Simulation summary

wurtzite Al0.67Sc0.33N containing 8.33 at.% boron relative to total cations (single-domain (0001) epitaxial film, +1% biaxial strain, alloy modeled by one Al28Sc16B4N48 SQS) was studied in DFT-PBEsol (remark: the same calculation in r2SCAN+rVV10 missed its lab check), where its effective d33 of a film clamped by its substrate, along the film normal equals 18.43 pm/V.

the polar o-phase of Hf0.5Zr0.5O2 (Pca2₁) ((111)-oriented film, ε = +3% (biaxial), one Hf16Zr16O64 special quasirandom structure, monodomain, x1 along the long cell axis, x3 along P referenced to fluorite) was studied in DFT-PBEsol (remark: not checked against measurements), where its effective d33 of a film clamped by its substrate, along the film normal equals 0.02 pm/V.

Within DFT (LDA), polar orthorhombic ZrO2 with Ce substituting for 6.25% of the cations ((111)-oriented film, ε = 0% (biaxial), one Zr30Ce2O64 special quasirandom structure, monodomain, x1 along the long cell axis, x3 along P referenced to fluorite) (remark: not checked against measurements) is found to have an effective d33 of a film clamped by its substrate, along the film normal of -2.28 pm/V.

Within DFT-r2SCAN, wurtzite AlN containing 33.3 at.% yttrium relative to total cations (single-domain (0001) epitaxial film, +1% biaxial strain, alloy modeled by one Al32Y16N48 SQS) (remark: the same calculation in r2SCAN+rVV10 missed its lab check) is found to have an effective d33 of a film clamped by its substrate, along the film normal of 10.11 pm/V.

Within r2SCAN+rVV10, wurtzite GaN containing 8.33 at.% gadolinium relative to total cations (single-domain (0001) epitaxial film, +1% biaxial strain, alloy modeled by one Ga44Gd4N48 SQS) (remark: this method missed its lab check) is found to have an effective d33 of a film clamped by its substrate, along the film normal of 3.74 pm/V.

Within DFT-PBEsol, polar orthorhombic Hf0.5Zr0.5O2 with Ti substituting for 6.25% of the cations ((001)-oriented film, ε = -2% (biaxial), one Hf15Zr15Ti2O64 special quasirandom structure, monodomain, x1 along the long cell axis, x3 along P referenced to fluorite) (remark: not checked against measurements) is found to have an effective d33 of a film clamped by its substrate, along the film normal of -1.94 pm/V.

wurtzite AlN containing 25 at.% scandium relative to total cations (single-domain (0001) epitaxial film, +2% biaxial strain, alloy modeled by one Al36Sc12N48 SQS) was studied in DFT (LDA) (remark: not checked against measurements), where its effective d33 of a film clamped by its substrate, along the film normal equals 18.39 pm/V.

Within r2SCAN+rVV10, vacancy-compensated Mg-doped Pca2₁ ZrO2, Mg on 3.12% of cation sites and vacancies on 1.56% of O sites ((001)-oriented film, ε = +3% (biaxial), one Zr31MgO63 special quasirandom structure, monodomain, x1 along the long cell axis, x3 along P referenced to fluorite) (remark: not checked against measurements) is found to have an effective d33 of a film clamped by its substrate, along the film normal of -7.49 pm/V.

Within DFT (LDA), wurtzite ZnO containing 50 at.% magnesium relative to total cations (single-domain (0001) epitaxial film, +1% biaxial strain, alloy modeled by one Zn24Mg24O48 SQS) (remark: the same calculation in r2SCAN+rVV10 missed its lab check) is found to have an effective d33 of a film clamped by its substrate, along the film normal of 11.14 pm/V.

wurtzite-type GaN with magnesium substituted on 16.7% and titanium on 16.7% of the cation sites (single-domain (0001) epitaxial film, 0% biaxial strain, alloy modeled by one Ga32Mg8Ti8N48 SQS) was studied in r2SCAN+rVV10 (remark: this method missed its lab check), where its effective d33 of a film clamped by its substrate, along the film normal equals 3.96 pm/V.

Within DFT-r2SCAN, wurtzite-type AlN with zinc substituted on 16.7% and hafnium on 16.7% of the cation sites (single-domain (0001) epitaxial film, -1% biaxial strain, alloy modeled by one Al32Zn8Hf8N48 SQS) (remark: the same calculation in r2SCAN+rVV10 missed its lab check) is found to have an effective d33 of a film clamped by its substrate, along the film normal of 6.15 pm/V.

wurtzite GaN containing 16.7 at.% yttrium relative to total cations (single-domain (0001) epitaxial film, -2% biaxial strain, alloy modeled by one Ga40Y8N48 SQS) was studied in DFT-r2SCAN (remark: the same calculation in r2SCAN+rVV10 missed its lab check), where its effective d33 of a film clamped by its substrate, along the film normal equals 2.66 pm/V.

Within DFT-PBEsol, wurtzite-type AlN with calcium substituted on 16.7% and silicon on 16.7% of the cation sites (single-domain (0001) epitaxial film, +2% biaxial strain, alloy modeled by one Al32Ca8Si8N48 SQS) (remark: the same calculation in r2SCAN+rVV10 missed its lab check) is found to have an effective d33 of a film clamped by its substrate, along the film normal of 6.66 pm/V.

Within DFT (LDA), wurtzite GaN containing 8.33 at.% yttrium relative to total cations (single-domain (0001) epitaxial film, -3% biaxial strain, alloy modeled by one Ga44Y4N48 SQS) (remark: the same calculation in r2SCAN+rVV10 missed its lab check) is found to have an effective d33 of a film clamped by its substrate, along the film normal of 1.56 pm/V.

vacancy-compensated Er-doped Pca2₁ HfO2, Er on 6.25% of cation sites and vacancies on 1.56% of O sites ((111)-oriented film, ε = +2% (biaxial), one Hf30Er2O63 special quasirandom structure, monodomain, x1 along the long cell axis, x3 along P referenced to fluorite) was studied in r2SCAN+rVV10 (remark: not checked against measurements), where its effective d33 of a film clamped by its substrate, along the film normal equals -0.06 pm/V.

Within DFT (LDA), wurtzite GaN with Sc on 33.3% of the cation sites ((0001) film at +1% biaxial strain, one quasi-random Ga32Sc16N48 cell, single domain) (remark: the same calculation in r2SCAN+rVV10 missed its lab check) is found to have an effective d33 of a film clamped by its substrate, along the film normal of 10.75 pm/V.

Within DFT (LDA), vacancy-compensated Y-doped Pca2₁ ZrO2, Y on 6.25% of cation sites and vacancies on 1.56% of O sites ((001)-oriented film, ε = -1% (biaxial), one Zr30Y2O63 special quasirandom structure, monodomain, x1 along the long cell axis, x3 along P referenced to fluorite) (remark: not checked against measurements) is found to have an effective d33 of a film clamped by its substrate, along the film normal of -3.56 pm/V.

Within DFT (LDA), polar orthorhombic HfO2 (No. 29) with 3.12% of the anions replaced by N and 1.56% of the O sites vacant to balance charge (0% biaxially strained single-domain (111) film, Hf32O61N2 cell, axes 1 and 3 along the long axis and the fluorite-referenced polarization, respectively) (remark: not checked against measurements) is found to have an effective d33 of a film clamped by its substrate, along the film normal of -1.10 pm/V.

Within DFT-r2SCAN, polar orthorhombic (Pca21) ZrO2 with Ca on 3.12% of the cation sites and compensating vacancies on 1.56% of the O sites ((001) film at 0% biaxial strain, one quasi-random Zr31CaO63 cell, single domain, axis 1 the long one and 3 along the polarization as counted from fluorite) (remark: not checked against measurements) is found to have an effective d33 of a film clamped by its substrate, along the film normal of -3.44 pm/V.

vacancy-compensated Er-doped Pca2₁ ZrO2, Er on 6.25% of cation sites and vacancies on 1.56% of O sites ((001)-oriented film, ε = -2% (biaxial), one Zr30Er2O63 special quasirandom structure, monodomain, x1 along the long cell axis, x3 along P referenced to fluorite) was studied in DFT-PBEsol (remark: not checked against measurements; functionals disagree widely), where its effective d33 of a film clamped by its substrate, along the film normal equals -2.04 pm/V.

vacancy-compensated Sb-doped Pca2₁ ZrO2, Sb on 18.8% of cation sites and vacancies on 4.69% of O sites (fully relaxed, one Zr26Sb6O61 special quasirandom structure (SQS), single-domain, x_1 along the long axis and x_3 along P, with P referenced to fluorite) was studied in DFT (LDA) (remark: not checked against measurements), where its clamped-film piezoelectric coefficient d33,f along c equals -3.51 pm/V.

Within DFT-r2SCAN, polar orthorhombic (Pca21) ZrO2 with Al on 6.25% of the cation sites and compensating vacancies on 1.56% of the O sites ((001) film at +1% biaxial strain, one quasi-random Zr30Al2O63 cell, single domain, axis 1 the long one and 3 along the polarization as counted from fluorite) (remark: not checked against measurements; the polar phase is strongly distorted) is found to have an effective d33 of a film clamped by its substrate, along the film normal of -3.38 pm/V.

wurtzite-type AlN with magnesium substituted on 16.7% and zirconium on 16.7% of the cation sites (single-domain (0001) epitaxial film, -2% biaxial strain, alloy modeled by one Al32Mg8Zr8N48 SQS) was studied in r2SCAN+rVV10 (remark: this method missed its lab check), where its effective d33 of a film clamped by its substrate, along the film normal equals 6.36 pm/V.

Within DFT-PBEsol, vacancy-compensated Al-doped Pca2₁ HfO2, Al on 18.8% of cation sites and vacancies on 4.69% of O sites (fully relaxed, one Hf26Al6O61 special quasirandom structure (SQS), single-domain, x_1 along the long axis and x_3 along P, with P referenced to fluorite) (remark: not checked against measurements; the polar phase is strongly distorted) is found to have a clamped-film piezoelectric coefficient d33,f along c of -14.86 pm/V.

wurtzite-type AlN with magnesium substituted on 16.7% and silicon on 16.7% of the cation sites (single-domain (0001) epitaxial film, -3% biaxial strain, alloy modeled by one Al32Mg8Si8N48 SQS) was studied in DFT-r2SCAN (remark: the same calculation in r2SCAN+rVV10 missed its lab check), where its effective d33 of a film clamped by its substrate, along the film normal equals 2.07 pm/V.

Within DFT-PBEsol, polar orthorhombic (Pca21) Hf0.5Zr0.5O2 with Ba on 6.25% of the cation sites and compensating vacancies on 3.12% of the O sites ((111) film at +2% biaxial strain, one quasi-random Hf15Zr15Ba2O62 cell, single domain, axis 1 the long one and 3 along the polarization as counted from fluorite) (remark: not checked against measurements; the polar phase is strongly distorted; functionals disagree widely) is found to have an effective d33 of a film clamped by its substrate, along the film normal of 0.20 pm/V.

Within DFT-r2SCAN, wurtzite GaN containing 16.7 at.% lanthanum relative to total cations (single-domain (0001) epitaxial film, +1% biaxial strain, alloy modeled by one Ga40La8N48 SQS) (remark: the same calculation in r2SCAN+rVV10 missed its lab check) is found to have an effective d33 of a film clamped by its substrate, along the film normal of 3.55 pm/V.

Within DFT-PBEsol, polar orthorhombic Hf0.5Zr0.5O2 with Ge substituting for 6.25% of the cations ((001)-oriented film, ε = -1% (biaxial), one Hf15Zr15Ge2O64 special quasirandom structure, monodomain, x1 along the long cell axis, x3 along P referenced to fluorite) (remark: not checked against measurements) is found to have an effective d33 of a film clamped by its substrate, along the film normal of -3.49 pm/V.

Within DFT-r2SCAN, wurtzite Al0.67Sc0.33N containing 16.7 at.% boron relative to total cations (single-domain (0001) epitaxial film, +2% biaxial strain, alloy modeled by one Al24Sc16B8N48 SQS) (remark: the same calculation in r2SCAN+rVV10 missed its lab check) is found to have an effective d33 of a film clamped by its substrate, along the film normal of 16.32 pm/V.

polar orthorhombic (Pca21) Hf0.5Zr0.5O2 with Mg on 3.12% of the cation sites and compensating vacancies on 1.56% of the O sites ((001) film at +3% biaxial strain, one quasi-random Zr16Hf15MgO63 cell, single domain, axis 1 the long one and 3 along the polarization as counted from fluorite) was studied in r2SCAN+rVV10 (remark: not checked against measurements), where its effective d33 of a film clamped by its substrate, along the film normal equals -7.22 pm/V.

vacancy-compensated Mg-doped Pca2₁ HfO2, Mg on 3.12% of cation sites and vacancies on 1.56% of O sites ((111)-oriented film, ε = +2% (biaxial), one Hf31MgO63 special quasirandom structure, monodomain, x1 along the long cell axis, x3 along P referenced to fluorite) was studied in DFT-PBEsol (remark: not checked against measurements), where its effective d33 of a film clamped by its substrate, along the film normal equals 0.06 pm/V.

wurtzite GaN containing 16.7 at.% boron relative to total cations (single-domain (0001) epitaxial film, 0% biaxial strain, alloy modeled by one Ga40B8N48 SQS) was studied in DFT-PBEsol (remark: the same calculation in r2SCAN+rVV10 missed its lab check; functionals disagree widely), where its effective d33 of a film clamped by its substrate, along the film normal equals -0.95 pm/V.